First-principles data

Within HSE06 (partly with r²SCAN force constants) + T-matrix and Boltzmann transport, Na on a lattice site in cubic C (carbon) (#227) (neutral charge state, spin moment 3 μB, defect density 1×10²⁰ cm⁻³) (remark: the same calculation in r2SCAN missed its lab check; leaves out scattering by the defect's spin or reorientation; from a small supercell, whose images affect the defect strongly; rough, as an atom is too loosely held to be harmonic) is found to have a mean phonon-defect scattering rate (4 THz) of 580 ns⁻¹, a mean phonon-defect scattering rate (6 THz) of 9.5 ns⁻¹, a mean phonon-defect scattering rate (8 THz) of 14 ns⁻¹, a mean phonon-defect scattering rate (12 THz) of 50 ns⁻¹, a mean phonon-defect scattering rate (16 THz) of 130 ns⁻¹ and a mean phonon-defect scattering rate (24 THz) of 120 ns⁻¹.
Within PBEsol (partly with r²SCAN force constants) + T-matrix and Boltzmann transport, a B interstitial defect in alpha-germanium (q = +1, n_def = 1 × 10²⁰ cm⁻³, no scattering by free carriers) (remark: the same calculation in r2SCAN missed its lab check on dopants that give free carriers; from a small supercell, whose images affect the defect strongly; the host's gap nearly or wholly closes in this functional; the force constants are rough) is found to have a mean phonon-defect scattering rate (0.5 THz) of 0.0095 ns⁻¹, a mean phonon-defect scattering rate (1 THz) of 0.30 ns⁻¹, a mean phonon-defect scattering rate (1.5 THz) of 7.3 ns⁻¹, a mean phonon-defect scattering rate (2 THz) of 45 ns⁻¹, a mean phonon-defect scattering rate (3 THz) of 100 ns⁻¹ and a mean phonon-defect scattering rate (4 THz) of 49 ns⁻¹.
Sb replacing B in cubic boron monophosphide (q = +2, n_def = 1 × 10²⁰ cm⁻³, no scattering by free carriers) was studied in r²SCAN + T-matrix and Boltzmann transport (remark: this method missed its lab check on dopants that give free carriers), where its mean phonon-defect scattering rate (1.5 THz) equals 0.61 ns⁻¹, its mean phonon-defect scattering rate (2 THz) equals 2.6 ns⁻¹, its mean phonon-defect scattering rate (3 THz) equals 44 ns⁻¹, its mean phonon-defect scattering rate (4 THz) equals 690 ns⁻¹, its mean phonon-defect scattering rate (6 THz) equals 66 ns⁻¹ and its mean phonon-defect scattering rate (8 THz) equals 110 ns⁻¹.
Within r²SCAN + T-matrix and Boltzmann transport, Cl on O's site in bixbyite In2O3 (Ia-3) (charge +1, no free-carrier scattering, 1e20 defects/cm³) (remark: this method missed its lab check on dopants that give free carriers; the defect's scattering is probably a little low) is found to have a mean phonon-defect scattering rate (0.5 THz) of 0.019 ns⁻¹, a mean phonon-defect scattering rate (1 THz) of 0.32 ns⁻¹, a mean phonon-defect scattering rate (1.5 THz) of 2.3 ns⁻¹, a mean phonon-defect scattering rate (2 THz) of 16 ns⁻¹, a mean phonon-defect scattering rate (3 THz) of 49 ns⁻¹ and a mean phonon-defect scattering rate (4 THz) of 45 ns⁻¹.
Within HSE06 (partly with r²SCAN force constants) + T-matrix and Boltzmann transport, P replacing As in zinc-blende indium(III) arsenide (neutral, defect concentration 1 × 10²⁰ cm⁻³) (remark: the same calculation in r2SCAN missed its lab check) is found to have a mean phonon-defect scattering rate (0.5 THz) of 0.0092 ns⁻¹, a mean phonon-defect scattering rate (1 THz) of 0.21 ns⁻¹, a mean phonon-defect scattering rate (1.5 THz) of 3.2 ns⁻¹ and a mean phonon-defect scattering rate (2 THz) of 17 ns⁻¹.
Within PBEsol (partly with r²SCAN force constants) + T-matrix and Boltzmann transport, Sb replacing Ge in rutile germanium oxide (#136) (q = +1, n_def = 1 × 10²⁰ cm⁻³, no scattering by free carriers) (remark: the same calculation in r2SCAN missed its lab check on dopants that give free carriers; the defect's scattering is probably a little low) is found to have a mean phonon-defect scattering rate (1.5 THz) of 0.18 ns⁻¹, a mean phonon-defect scattering rate (2 THz) of 0.56 ns⁻¹, a mean phonon-defect scattering rate (3 THz) of 3.8 ns⁻¹, a mean phonon-defect scattering rate (4 THz) of 41 ns⁻¹, a mean phonon-defect scattering rate (6 THz) of 26 ns⁻¹ and a mean phonon-defect scattering rate (8 THz) of 31 ns⁻¹.
P on As's site in cubic BAs (F-43m) (neutral, 1e20 defects/cm³) was studied in r²SCAN + T-matrix and Boltzmann transport (remark: this method missed its lab check), where its mean phonon-defect scattering rate (1.5 THz) equals 0.075 ns⁻¹, its mean phonon-defect scattering rate (2 THz) equals 0.24 ns⁻¹, its mean phonon-defect scattering rate (3 THz) equals 1.2 ns⁻¹, its mean phonon-defect scattering rate (4 THz) equals 5.0 ns⁻¹, its mean phonon-defect scattering rate (6 THz) equals 34 ns⁻¹ and its mean phonon-defect scattering rate (8 THz) equals 52 ns⁻¹.
Within r²SCAN + T-matrix and Boltzmann transport, N replacing O in cubic MgO (magnesia) (#225) (charge state q = 0, spin S = 1/2, defect density 1×10²⁰ cm⁻³) (remark: this method missed its lab check; leaves out scattering by the defect's spin or reorientation; the change in the bonds probably reaches beyond the atoms calculated) is found to have a mean phonon-defect scattering rate (2 THz) of 0.62 ns⁻¹, a mean phonon-defect scattering rate (3 THz) of 3.7 ns⁻¹, a mean phonon-defect scattering rate (4 THz) of 15 ns⁻¹, a mean phonon-defect scattering rate (6 THz) of 78 ns⁻¹, a mean phonon-defect scattering rate (8 THz) of 60 ns⁻¹ and a mean phonon-defect scattering rate (12 THz) of 75 ns⁻¹.
Ag replacing Si in 3C-carborundum (#216) (neutral charge state, spin moment 3 μB, defect density 1×10²⁰ cm⁻³) was studied in PBEsol (partly with r²SCAN force constants) + T-matrix and Boltzmann transport (remark: the same calculation in r2SCAN missed its lab check; leaves out scattering by the defect's spin or reorientation; from a small supercell, whose images affect the defect strongly), where its mean phonon-defect scattering rate (2 THz) equals 1.5 ns⁻¹, its mean phonon-defect scattering rate (3 THz) equals 39 ns⁻¹, its mean phonon-defect scattering rate (4 THz) equals 490 ns⁻¹, its mean phonon-defect scattering rate (6 THz) equals 49 ns⁻¹, its mean phonon-defect scattering rate (8 THz) equals 81 ns⁻¹ and its mean phonon-defect scattering rate (12 THz) equals 110 ns⁻¹.
Within HSE06 (partly with r²SCAN force constants) + T-matrix and Boltzmann transport, As replacing N in cubic BN (boron nitride) (#216) (neutral, defect concentration 1 × 10²⁰ cm⁻³) (remark: the same calculation in r2SCAN missed its lab check) is found to have a mean phonon-defect scattering rate (3 THz) of 0.65 ns⁻¹, a mean phonon-defect scattering rate (4 THz) of 2.5 ns⁻¹, a mean phonon-defect scattering rate (6 THz) of 29 ns⁻¹, a mean phonon-defect scattering rate (8 THz) of 390 ns⁻¹, a mean phonon-defect scattering rate (12 THz) of 110 ns⁻¹ and a mean phonon-defect scattering rate (16 THz) of 110 ns⁻¹.
Within HSE06 (partly with r²SCAN force constants) + T-matrix and Boltzmann transport, Sn replacing In in w-indium(III) nitride (q = +1, n_def = 1 × 10²⁰ cm⁻³, no scattering by free carriers) (remark: the same calculation in r2SCAN missed its lab check on dopants that give free carriers; the defect's scattering is probably a little low) is found to have a mean phonon-defect scattering rate (0.5 THz) of 0.0025 ns⁻¹, a mean phonon-defect scattering rate (1 THz) of 0.039 ns⁻¹, a mean phonon-defect scattering rate (1.5 THz) of 0.19 ns⁻¹, a mean phonon-defect scattering rate (2 THz) of 0.63 ns⁻¹, a mean phonon-defect scattering rate (3 THz) of 6.4 ns⁻¹ and a mean phonon-defect scattering rate (4 THz) of 8.7 ns⁻¹.
Nb replacing Zn in wurtzite zinc(II) oxide (#186) (q = +3, n_def = 1 × 10²⁰ cm⁻³, no scattering by free carriers) was studied in r²SCAN + T-matrix and Boltzmann transport (remark: this method missed its lab check on dopants that give free carriers; the defect's scattering is probably a little low; the change in the bonds probably reaches beyond the atoms calculated), where its mean phonon-defect scattering rate (1.5 THz) equals 27 ns⁻¹, its mean phonon-defect scattering rate (2 THz) equals 70 ns⁻¹, its mean phonon-defect scattering rate (3 THz) equals 110 ns⁻¹ and its mean phonon-defect scattering rate (4 THz) equals 100 ns⁻¹.
Interstitial N in diamond cubic Si (Fd-3m) (charge +1, no free-carrier scattering, 1e20 defects/cm³) was studied in r²SCAN + T-matrix and Boltzmann transport (remark: this method missed its lab check on dopants that give free carriers; rough, as an atom is too loosely held to be harmonic), where its mean phonon-defect scattering rate (1 THz) equals 0.74 ns⁻¹, its mean phonon-defect scattering rate (1.5 THz) equals 7.6 ns⁻¹, its mean phonon-defect scattering rate (2 THz) equals 150 ns⁻¹, its mean phonon-defect scattering rate (3 THz) equals 43 ns⁻¹, its mean phonon-defect scattering rate (4 THz) equals 99 ns⁻¹ and its mean phonon-defect scattering rate (6 THz) equals 89 ns⁻¹.
As replacing Al in cubic aluminium antimonide (neutral, defect concentration 1 × 10²⁰ cm⁻³) was studied in HSE06 (partly with r²SCAN force constants) + T-matrix and Boltzmann transport (remark: the same calculation in r2SCAN missed its lab check; from a small supercell, whose images affect the defect strongly), where its mean phonon-defect scattering rate (0.5 THz) equals 0.46 ns⁻¹, its mean phonon-defect scattering rate (1 THz) equals 17 ns⁻¹, its mean phonon-defect scattering rate (1.5 THz) equals 180 ns⁻¹, its mean phonon-defect scattering rate (2 THz) equals 82 ns⁻¹ and its mean phonon-defect scattering rate (3 THz) equals 49 ns⁻¹.
Within PBEsol (partly with r²SCAN force constants) + T-matrix and Boltzmann transport, oxygen vacancies in rhombohedral ZnInGaO4 (IGZO) (#160) (ordered structure, O site coordinated by 1 Ga and 3 Zn, neutral charge state, defect concentration 1×10²⁰ cm⁻³) (remark: the same calculation in r2SCAN missed its lab check; the real, disordered material conducts heat much less well; a lower structure may have been missed; this charge state may not be the stable one) is found to have a mean phonon-defect scattering rate (0.5 THz) of 0.067 ns⁻¹, a mean phonon-defect scattering rate (1 THz) of 1.3 ns⁻¹, a mean phonon-defect scattering rate (1.5 THz) of 12 ns⁻¹, a mean phonon-defect scattering rate (2 THz) of 87 ns⁻¹, a mean phonon-defect scattering rate (3 THz) of 85 ns⁻¹ and a mean phonon-defect scattering rate (4 THz) of 73 ns⁻¹.
Within r²SCAN + T-matrix and Boltzmann transport, Sb on Ga's site in beta-Ga2O3 (C2/m) (octahedral Ga site, charge +2, no free-carrier scattering, 1e20 defects/cm³) (remark: this method missed its lab check on dopants that give free carriers; the defect's scattering is probably a little low; the longest shear waves are probably too slow) is found to have a mean phonon-defect scattering rate (1 THz) of 0.17 ns⁻¹.
Within r²SCAN + T-matrix and Boltzmann transport, C replacing O in alpha-aluminium oxide (1×10²⁰ cm⁻³ defects in the +4 charge state, C displaced on relaxation into an interstitial–vacancy-like pair, without phonon–carrier scattering) (remark: this method missed its lab check on dopants that give free carriers; the defect's scattering is probably a little low) is found to have a mean phonon-defect scattering rate (2 THz) of 3.0 ns⁻¹, a mean phonon-defect scattering rate (3 THz) of 20 ns⁻¹, a mean phonon-defect scattering rate (4 THz) of 110 ns⁻¹, a mean phonon-defect scattering rate (6 THz) of 360 ns⁻¹, a mean phonon-defect scattering rate (8 THz) of 330 ns⁻¹ and a mean phonon-defect scattering rate (12 THz) of 300 ns⁻¹.
Within PBEsol (partly with r²SCAN force constants) + T-matrix and Boltzmann transport, oxygen vacancies in monoclinic zirconium oxide (#14) (1×10²⁰ cm⁻³ of +2 charged defects on 4-coordinated O sites, excluding scattering by free electrons and holes) (remark: the same calculation in r2SCAN missed its lab check on dopants that give free carriers; the defect's scattering is probably a little low; the host's anharmonic force constants fit less well than usual; a lower structure may have been missed; this charge state may not be the stable one) is found to have a mean phonon-defect scattering rate (1.5 THz) of 2.7 ns⁻¹, a mean phonon-defect scattering rate (2 THz) of 9.0 ns⁻¹, a mean phonon-defect scattering rate (3 THz) of 99 ns⁻¹, a mean phonon-defect scattering rate (4 THz) of 120 ns⁻¹, a mean phonon-defect scattering rate (6 THz) of 140 ns⁻¹ and a mean phonon-defect scattering rate (8 THz) of 130 ns⁻¹.
Within HSE06 (partly with r²SCAN force constants) + T-matrix and Boltzmann transport, vanadium replacing Si in β-trisilicon tetranitride (charge state -1, 2 unpaired electrons, free-carrier scattering neglected, defect concentration 1 × 10²⁰ cm⁻³) (remark: the same calculation in r2SCAN missed its lab check on dopants that give free carriers; the defect's scattering is probably a little low; leaves out scattering by the defect's spin or reorientation; this method makes the pure crystal's conductivity far too high) is found to have a mean phonon-defect scattering rate (2 THz) of 1.2 ns⁻¹, a mean phonon-defect scattering rate (3 THz) of 20 ns⁻¹, a mean phonon-defect scattering rate (4 THz) of 62 ns⁻¹, a mean phonon-defect scattering rate (6 THz) of 210 ns⁻¹, a mean phonon-defect scattering rate (8 THz) of 160 ns⁻¹ and a mean phonon-defect scattering rate (12 THz) of 120 ns⁻¹.
Cd replacing Ga in wurtzite gallium(III) nitride (#186) (q = -1, n_def = 1 × 10²⁰ cm⁻³, no scattering by free carriers) was studied in PBEsol (partly with r²SCAN force constants) + T-matrix and Boltzmann transport (remark: the same calculation in r2SCAN missed its lab check on dopants that give free carriers; the defect's scattering is probably a little low), where its mean phonon-defect scattering rate (1 THz) equals 0.074 ns⁻¹, its mean phonon-defect scattering rate (1.5 THz) equals 0.50 ns⁻¹, its mean phonon-defect scattering rate (2 THz) equals 2.8 ns⁻¹, its mean phonon-defect scattering rate (3 THz) equals 140 ns⁻¹, its mean phonon-defect scattering rate (4 THz) equals 51 ns⁻¹ and its mean phonon-defect scattering rate (6 THz) equals 43 ns⁻¹.
Within HSE06 (partly with r²SCAN force constants) + T-matrix and Boltzmann transport, a Li interstitial defect in monoclinic hafnium dioxide (q = +1, n_def = 1 × 10²⁰ cm⁻³, no scattering by free carriers) (remark: the same calculation in r2SCAN missed its lab check on dopants that give free carriers; the defect's scattering is probably a little low; the host's anharmonic force constants fit less well than usual; rough, as an atom is too loosely held to be harmonic) is found to have a mean phonon-defect scattering rate (1.5 THz) of 0.82 ns⁻¹, a mean phonon-defect scattering rate (2 THz) of 3.6 ns⁻¹, a mean phonon-defect scattering rate (3 THz) of 38 ns⁻¹, a mean phonon-defect scattering rate (4 THz) of 37 ns⁻¹, a mean phonon-defect scattering rate (6 THz) of 66 ns⁻¹ and a mean phonon-defect scattering rate (8 THz) of 73 ns⁻¹.
Within PBEsol (partly with r²SCAN force constants) + T-matrix and Boltzmann transport, Sn replacing As in cubic aluminium arsenide (q = -1, n_def = 1 × 10²⁰ cm⁻³, no scattering by free carriers) (remark: the same calculation in r2SCAN missed its lab check on dopants that give free carriers; the defect's scattering is probably a little low) is found to have a mean phonon-defect scattering rate (0.5 THz) of 0.018 ns⁻¹, a mean phonon-defect scattering rate (1 THz) of 0.43 ns⁻¹, a mean phonon-defect scattering rate (1.5 THz) of 6.1 ns⁻¹, a mean phonon-defect scattering rate (2 THz) of 110 ns⁻¹, a mean phonon-defect scattering rate (3 THz) of 61 ns⁻¹ and a mean phonon-defect scattering rate (4 THz) of 52 ns⁻¹.
Within PBEsol (partly with r²SCAN force constants) + T-matrix and Boltzmann transport, Cd replacing Ga in cubic gallium(III) arsenide (q = -1, n_def = 1 × 10²⁰ cm⁻³, no scattering by free carriers) (remark: the same calculation in r2SCAN missed its lab check on dopants that give free carriers; the defect's scattering is probably a little low) is found to have a mean phonon-defect scattering rate (0.5 THz) of 0.023 ns⁻¹, a mean phonon-defect scattering rate (1 THz) of 0.85 ns⁻¹, a mean phonon-defect scattering rate (1.5 THz) of 89 ns⁻¹, a mean phonon-defect scattering rate (2 THz) of 46 ns⁻¹, a mean phonon-defect scattering rate (3 THz) of 41 ns⁻¹ and a mean phonon-defect scattering rate (4 THz) of 3.1 ns⁻¹.
Mn replacing Si in zinc-blende Ge0.5Si0.5 (chemically ordered model, uncharged defects at 1E20/cm³, 3 unpaired e⁻ per defect) was studied in PBEsol (partly with r²SCAN force constants) + T-matrix and Boltzmann transport (remark: the same calculation in r2SCAN missed its lab check; leaves out scattering by the defect's spin or reorientation; rough, as its electronic state depends on the k-points; the real, disordered material conducts heat much less well), where its mean phonon-defect scattering rate (0.5 THz) equals 0.44 ns⁻¹, its mean phonon-defect scattering rate (1 THz) equals 16 ns⁻¹, its mean phonon-defect scattering rate (1.5 THz) equals 380 ns⁻¹, its mean phonon-defect scattering rate (2 THz) equals 180 ns⁻¹, its mean phonon-defect scattering rate (3 THz) equals 89 ns⁻¹ and its mean phonon-defect scattering rate (4 THz) equals 90 ns⁻¹.